Simulation summary

Formula & Space group & Case & Functional & Remark & Density of electronic states g(E) within roughly 0.2 eV on either side of the Fermi level [states/eV per atom] \\
\hline
Pt-Ag-Sn compound Pt$_4$Ag$_3$Sn & I4/mmm & (110) in-plane biaxial strain of -1.2% & AM05 & doubtful: the k-mesh, or the interpolation on it, may be too coarse & 0.346 \\